crystal & space group & system & lab value & functional & remark & result \\
\hline
lanthanum sulfoiodide (LaSI) & P21/c, #14 & - & - & r²SCAN & - & net magnetization 0.00 Bohr magnetons per atom \\
HfRaSeS2 & I4/mcm, #140 & - & - & r2SCAN+rVV10 & - & density 7.01 g/cm^3; energy above the convex hull of competing phases 11 meV per atom; cohesive energy per atom 5.49 eV/atom \\
zinc-blende BeSe & F-43m & - & bulk modulus = 92 GPa (zincblende) & r2SCAN, Reuss's bound at 300 K & - & r2SCAN-calculated K_Reuss at 300 K 76.7 GPa \\
hexagonal niobium diboride & - & - & - & r²SCAN & - & r2SCAN resistivity of a square wire of width 8 nm at 300 K 17.3 micro-ohm cm \\
BiPtI & P-3m1 & no spin & - & r2SCAN+D4 & - & density 10.13 g/cm^3; total density of states (TDOS) at EF 0.322 per eV per atom \\
Ga2SiF6 & Fm-3m, #225 & - & - & r2SCAN+rVV10 & - & density 3.67 g/cm^3; energy above the convex hull of competing phases 132 meV per atom; cohesive energy per atom 4.43 eV/atom \\
Pb2Ag5O6 & P-31m, #162 & - & - & r²SCAN & - & formation energy from the elements -0.57 eV/atom \\
dilithium tetraborate (Li2B4O7) & P-1, #2 & - & Li2B4O7 (I41cd): optical gap = 7.3 eV (absorption edge) & HSE & - & calculated band gap Eg 7.42 eV \\
AlWO4 & C2/m & - & - & r2SCAN+U & - & formation energy from the elements -2.67 eV/atom \\
CuTiP & Pnma, #62 & - & - & r²SCAN & - & formation energy from the elements -0.79 eV/atom \\
Rh2MoHfGe2 & P21/m, #11 & - & - & r²SCAN & - & maximum local magnetic moment 0.40 Bohr magnetons; net magnetization 0.05 T; magnitude of the spin polarisation P at the Fermi energy 25 %; lowest energy among non-FM spin configurations, referenced to FM 1 meV per magnetic atom \\
In2S & P-3m1 & - & In2S (phase not stated): density = 5.87 g/cm³ & r2SCAN+rVV10 & - & density 5.85 g/cm^3; energy above the convex hull of competing phases 83 meV per atom; cohesive energy per atom 3.18 eV/atom; total density of states (TDOS) at EF 0.29 per eV per atom \\
La2PI2 & P-3m1 & - & - & r²SCAN & - & plasma energy ħω_p (r2SCAN) 2.59 eV; r2SCAN resistivity of a square wire of width 8 nm at 300 K 55.1 micro-ohm cm; phonon-limited resistivity at 77 K from the Ziman formula (r2SCAN) 10.04 micro-ohm cm; temperature coefficient of the phonon-limited resistivity at 300 K in r2SCAN 0.35 % per K; τ_Drude (300 K, r2SCAN) 13.3 fs; resistivity anisotropy ρ_max/ρ_min (r2SCAN) 70.81 \\
ZrZnBi2O6 & R3, #146 & - & - & r²SCAN & - & net magnetization 0.00 Bohr magnetons per atom \\
RbCrSnS4 & Pm & - & - & r2SCAN+rVV10 & - & average volume per atom 25.3 Å^3/atom \\
InYCaTe3 & Imm2, #44 & - & - & GGA-PBE & - & formation energy from the elements -1.17 eV/atom \\
Rh6Li2B3 & P-6m2, #187 & - & - & r²SCAN & - & calculated band gap Eg 0.00 eV \\
K2NaBa2Bi3 & I-42m & - & - & r2SCAN+rVV10 & - & density 5.09 g/cm^3; energy above the convex hull of competing phases 65 meV per atom; cohesive energy per atom 2.65 eV/atom \\
CdBaS2 & Cmc21, #36 & - & - & vdW-DF-cx & - & net magnetization 0.00 Bohr magnetons per atom \\
wolframite-type scandium orthotantalate & P2/c, #13 & temperature: 300 & - & r²SCAN & - & LTC in the direction of easiest heat flow at 300 K from the phonon Boltzmann equation at the r2SCAN level 12.07 W/m-K; isotropic average of the lattice thermal conductivity tensor at 300 K without isotopic disorder (phonon Boltzmann equation, r2SCAN meta-GGA) 9.57 W/m-K; 4-phonon to total scattering rate ratio for heat-carrying modes (phonon BTE, r2SCAN, 300 K) 3 %; phonon MFP at 50% of cumulative κL at 300 K from the Boltzmann transport equation with r2SCAN 43.3 nm; lattice thermal conductivity κa at 300 K from r2SCAN BTE calculations 9.63 W/m-K; b-axis lattice thermal conductivity at 300 K from the Boltzmann transport equation with r2SCAN 7.05 W/m-K \\
tetragonal germanium disulphide & I-42d, #122 & - & GeS2 (amorphous): refractive index = 2.2 (at 589 nm) & r2SCAN, of the electrons alone, at long wavelengths & - & n_max − n_min 0.052; index of refraction (n) 2.350 \\
Ga2InPd3Li3Ge3 & Pbam, #55 & - & - & r²SCAN & - & density 6.91 g/cm^3; energy above the convex hull of competing phases 61 meV per atom; cohesive energy per atom 3.50 eV/atom; total density of states (TDOS) at EF 0.29 per eV per atom \\
antimony tritelluride (Sb2Te3) & P-3m1, #164 & - & Sb2Te3 (R-3m): hole mass = 0.34 m_e (300 K) & r²SCAN & - & maximum eigenvalue of the hole effective-mass tensor 0.20 m₀; vertical energy spacing from the valence band edge to the next band below 1.33 eV; smallest splitting between the lowest and next conduction bands near the conduction band minimum 0.11 eV; smallest energy separation to the next band among states near the valence band maximum 1.13 eV; Nv*K* (electrons, r2SCAN) 7.1 \\
ZnAuLi6 & Fm-3m, #225 & - & - & a learned potential, at 300 K with vibrations, on a structure that the potential relaxed and DFT didn't & - & MLIP atomic volume at 300 K with phonon contributions 16.57 Å^3/atom \\
SrGeP2Se6 & P21 & - & - & r2SCAN+rVV10 & - & static relative permittivity 12.0 \\
lutetium oxide chloride (LuOCl) & R-3m, #166 & - & - & r2SCAN, of the electrons alone, at long wavelengths & - & n_max − n_min 0.111; index of refraction (n) 1.863 \\
AlCuMg & Imma, #74 & wavelength: 250, thickness: 10 & - & PBEsol, from the optical spectrum & - & intraband plasma frequency 5.54 eV \\
AlScCO & R-3m, #166 & - & - & PBE0 & - & net magnetization 0.00 Bohr magnetons per atom \\
PdCsTe2 & Cmce, #64 & - & - & r2SCAN+rVV10 & - & average volume per atom 36.3 Å^3/atom \\
molybdic oxide (MoO3) & Cmcm, #63 & - & MoO3 (Pnma): refractive index = 2.3 & r2SCAN, of the electrons alone, at long wavelengths & - & n_max − n_min 0.515; index of refraction (n) 2.277 \\
BiPO4 & P3221 & - & - & DD-r2SCANH with spin-orbit coupling & - & difference between the lowest direct and fundamental band gaps (E_dir − Eg) in DD-r2SCANH 0.06 eV \\
ZnS2C2N2 & Fdd2, #43 & - & - & r²SCAN & without LO-TO splitting & top zone-centre optical mode 2211 cm^-1 \\